{"compound": "dissociation of LaCl2I into LaClI and Cl in the gas phase", "method": "PBE0-D3(BJ)//ωB97X-D3(BJ)", "remark": "not checked against measurements", "bond dissociation energy at 0 K [eV]": 5.22}
{"compound": "w-AlN:Gd with Gd at 8.33% of cation sites", "system": "fully relaxed, single Al44Gd4N48 SQS", "method": "PBEsol", "remark": "the same calculation in r2SCAN+rVV10 missed its lab check", "ε∞,⊥": 4.92, "ε∞,∥": 5.11}